First-principles data

non-crystalline SiO₂ with 4.1 surface OH groups per square nanometer, reaction O-H* + Hf(OiPr)4 → O-Hf(OiPr)3* + iPrOH (Hf(OiPr)4 = tetraisopropoxohafnium), A = 1.45 nm² per cell / HSE06-D3(BJ)//r²SCAN+rVV10 (remark: r2SCAN+rVV10 missed its lab check on barriers; a lower path may exist; one patch of a glass that a learned potential made; the slab has a lower form) / Ea from the adsorbed state: 0.36 eV / apparent activation energy relative to the separated reactants: -1.34 eV
Si(111) terminated with one H per outermost Si atom, etch step (*Si)SiH3 + HF(g) → *SiH + SiH3F(g) (HF breaking the last Si-Si back bond), surface area of 1.15 nm² per cell / r²SCAN+rVV10 (remark: this method missed its lab check on barriers) / intrinsic activation energy (relative to the adsorbed reactant): 1.44 eV / ETS relative to the separated reactants: 1.28 eV / reverse activation barrier relative to the adsorbed products: 2.35 eV
otherwise clean silicon (001) surface with (2×1) terraces separated by rebonded SB steps, reaction H* + H* → H2(g) (recombinative desorption) at two neighbouring rebonded atoms at a step's foot (Ge-H and Ge-H), A = 4.73 nm² per surface cell / rev-vdW-DF2//r²SCAN+rVV10 (remark: r2SCAN+rVV10 missed its lab check on barriers; a structure isn't fully relaxed; the steps were kept buckled, though a level form with spins is lower in some methods) / E_act: 1.30 eV / Ea,rev (from adsorbed products): 0.29 eV